DFT results

At the MACE-MPA-0 (machine-learned potential) level, CdZnGeO4 (Imma) (remark: without LO-TO splitting) shows a highest phonon wavenumber at q = 0 (without LO–TO splitting) of 652 cm-1.

According to r2SCAN meta-GGA, In3GaTe4 (I-42m) has a ΔHf of -0.4 eV atom⁻¹.